PtTl2 [I4/mcm] was studied in r2SCAN meta-GGA, where its CIELAB lightness L* equals 84, its CIELAB a* equals 3, its CIELAB b* equals 4 and its chroma (C*_ab) equals 4.